{"formula": "cubic AuCdSb", "sg": "F4̄3m, #216", "xc": "r²SCAN", "average volume of gold atoms by Bader partitioning [Å³]": 24.2, "average volume of cadmium atoms by Bader partitioning [Å³]": 19.9, "average volume of antimony atoms by Bader partitioning [Å³]": 27.9}
{"formula": "tetragonal Hf₃Sn", "sg": "I4/mmm, #139", "xc": "r²SCAN", "average volume of hafnium atoms by Bader partitioning [Å³]": 19.6, "average volume of tin atoms by Bader partitioning [Å³]": 28.2}
{"formula": "monoclinic C₁₃H₉BrF₅N", "sg": "Pc, #7", "xc": "r2SCAN+rVV10", "average volume of carbon atoms by Bader partitioning [Å³]": 10.0, "average volume of hydrogen atoms by Bader partitioning [Å³]": 5.6, "average volume of nitrogen atoms by Bader partitioning [Å³]": 10.8, "average volume of bromine atoms by Bader partitioning [Å³]": 42.6, "average volume of fluorine atoms by Bader partitioning [Å³]": 15.4}
{"formula": "RbGaAl2Br8", "sg": "R-3", "xc": "r2SCAN+rVV10", "average volume of rubidium atoms by Bader partitioning [Å³]": 30.8, "average volume of gallium atoms by Bader partitioning [Å³]": 24.7, "average volume of aluminum atoms by Bader partitioning [Å³]": 5.3, "average volume of bromine atoms by Bader partitioning [Å³]": 40.7}
{"formula": "Ag2BiSnSe4", "sg": "R3m", "xc": "r²SCAN", "average volume of silver atoms by Bader partitioning [Å³]": 19.3, "average volume of bismuth atoms by Bader partitioning [Å³]": 24.1, "average volume of tin atoms by Bader partitioning [Å³]": 22.8, "average volume of selenium atoms by Bader partitioning [Å³]": 27.6}
{"formula": "rhombohedral LaY₃", "sg": "R3̄m, #166", "xc": "r²SCAN", "average volume of lanthanum atoms by Bader partitioning [Å³]": 37.3, "average volume of yttrium atoms by Bader partitioning [Å³]": 34.0}
{"formula": "monoclinic Cs₃La₂CeTe₆", "sg": "C2/m, #12", "xc": "r2SCAN+rVV10", "average volume of cesium atoms by Bader partitioning [Å³]": 41.1, "average volume of lanthanum atoms by Bader partitioning [Å³]": 24.1, "average volume of cerium atoms by Bader partitioning [Å³]": 23.3, "average volume of tellurium atoms by Bader partitioning [Å³]": 52.5}
{"formula": "NaPbP3O9", "sg": "P-1", "xc": "r²SCAN", "average volume of sodium atoms by Bader partitioning [Å³]": 8.4, "average volume of lead atoms by Bader partitioning [Å³]": 20.8, "average volume of phosphorus atoms by Bader partitioning [Å³]": 2.9, "average volume of oxygen atoms by Bader partitioning [Å³]": 16.5}
{"formula": "cubic Mg₄B₆O₁₂S", "sg": "I4̄3m, #217", "xc": "r²SCAN", "average volume of magnesium atoms by Bader partitioning [Å³]": 5.2, "average volume of boron atoms by Bader partitioning [Å³]": 1.2, "average volume of oxygen atoms by Bader partitioning [Å³]": 13.5, "average volume of sulfur atoms by Bader partitioning [Å³]": 37.0}
{"formula": "KSrPtO3", "sg": "C2/m", "xc": "r²SCAN", "average volume of potassium atoms by Bader partitioning [Å³]": 18.8, "average volume of strontium atoms by Bader partitioning [Å³]": 16.3, "average volume of platinum atoms by Bader partitioning [Å³]": 18.7, "average volume of oxygen atoms by Bader partitioning [Å³]": 14.3}
{"formula": "cubic calcium hexafluoroplumbate", "sg": "Fm3̄m, #225", "xc": "r²SCAN", "average volume of calcium atoms by Bader partitioning [Å³]": 12.0, "average volume of lead atoms by Bader partitioning [Å³]": 12.8, "average volume of fluorine atoms by Bader partitioning [Å³]": 17.8}
{"formula": "orthorhombic calcium thiogallate", "sg": "Fddd, #70", "xc": "r²SCAN", "average volume of calcium atoms by Bader partitioning [Å³]": 14.3, "average volume of gallium atoms by Bader partitioning [Å³]": 12.1, "average volume of sulfur atoms by Bader partitioning [Å³]": 28.8}
{"formula": "orthorhombic BaSn₂O₃", "sg": "Pnna, #52", "xc": "r²SCAN", "average volume of barium atoms by Bader partitioning [Å³]": 26.1, "average volume of tin atoms by Bader partitioning [Å³]": 25.4, "average volume of oxygen atoms by Bader partitioning [Å³]": 16.3}
{"formula": "orthorhombic Ca₂Al₃", "sg": "Fdd2, #43", "xc": "r²SCAN", "average volume of calcium atoms by Bader partitioning [Å³]": 15.7, "average volume of aluminum atoms by Bader partitioning [Å³]": 30.4}
{"formula": "orthorhombic La₂PtAuGe₄", "sg": "Amm2, #38", "xc": "r²SCAN", "average volume of lanthanum atoms by Bader partitioning [Å³]": 22.7, "average volume of platinum atoms by Bader partitioning [Å³]": 23.5, "average volume of gold atoms by Bader partitioning [Å³]": 23.8, "average volume of germanium atoms by Bader partitioning [Å³]": 20.3}
{"formula": "monoclinic Rb₂SnS₃", "sg": "C2/m, #12", "xc": "r2SCAN+rVV10", "average volume of rubidium atoms by Bader partitioning [Å³]": 29.5, "average volume of tin atoms by Bader partitioning [Å³]": 18.9, "average volume of sulfur atoms by Bader partitioning [Å³]": 38.6}
{"formula": "monoclinic ordered Cs₂Ga₂.₅Al₀.₅", "sg": "C2, #5", "xc": "r²SCAN", "average volume of cesium atoms by Bader partitioning [Å³]": 46.8, "average volume of gallium atoms by Bader partitioning [Å³]": 40.5, "average volume of aluminum atoms by Bader partitioning [Å³]": 17.2}
{"formula": "Cs2NaCmI6", "sg": "Fm-3m", "xc": "r2SCAN+rVV10", "average volume of cesium atoms by Bader partitioning [Å³]": 45.1, "average volume of sodium atoms by Bader partitioning [Å³]": 9.3, "average Bader volume of Cm [Å³]": 20.9, "average volume of iodine atoms by Bader partitioning [Å³]": 55.1}
{"formula": "orthorhombic Y₄BiTe₃", "sg": "Cmmm, #65", "xc": "r2SCAN+rVV10", "average volume of yttrium atoms by Bader partitioning [Å³]": 17.3, "average volume of bismuth atoms by Bader partitioning [Å³]": 43.2, "average volume of tellurium atoms by Bader partitioning [Å³]": 41.1}
{"formula": "CsHgF4", "sg": "C2/c", "xc": "r²SCAN", "average volume of cesium atoms by Bader partitioning [Å³]": 35.0, "average volume of mercury atoms by Bader partitioning [Å³]": 16.9, "average volume of fluorine atoms by Bader partitioning [Å³]": 16.8}
{"formula": "triclinic C₁₀H₁₁ClO₂", "sg": "P1̄, #2", "xc": "r2SCAN+rVV10", "average volume of carbon atoms by Bader partitioning [Å³]": 9.3, "average volume of hydrogen atoms by Bader partitioning [Å³]": 6.0, "average volume of oxygen atoms by Bader partitioning [Å³]": 15.2, "average volume of chlorine atoms by Bader partitioning [Å³]": 30.6}
{"formula": "Ta2Ni9Al", "sg": "P4/mmm", "xc": "r²SCAN", "average volume of tantalum atoms by Bader partitioning [Å³]": 12.3, "average volume of nickel atoms by Bader partitioning [Å³]": 12.2, "average volume of aluminum atoms by Bader partitioning [Å³]": 5.6}
{"formula": "tetragonal K₂Au", "sg": "I4/mcm, #140", "xc": "r²SCAN", "average volume of potassium atoms by Bader partitioning [Å³]": 30.5, "average volume of gold atoms by Bader partitioning [Å³]": 55.5}
{"formula": "Mg3TiO2(BO3)2", "sg": "Pmc21", "xc": "r²SCAN", "average volume of magnesium atoms by Bader partitioning [Å³]": 4.6, "average volume of titanium atoms by Bader partitioning [Å³]": 7.1, "average volume of boron atoms by Bader partitioning [Å³]": 1.5, "average volume of oxygen atoms by Bader partitioning [Å³]": 13.9}